Computed values

When a Ga atom (bonded to 4 O; 3.00 Å from the defect) at an O vacancy (charge +2; the missing O was bonded to 3 Ga; nearest metals Ga at 1.9 Å, Ga at 2.2 Å, Ga at 2.3 Å, Ga at 3.0 Å and Ga at 3.5 Å) in amorphous Ga-Zn oxide (Ga:Zn = 5:1) is calculated with HSE06 on r2SCAN geometries (remark: such values missed their lab check; a learned potential made the glass), the ⁷¹Ga quadrupole coupling C_Q (eQV_zz/h) is -18.3 MHz.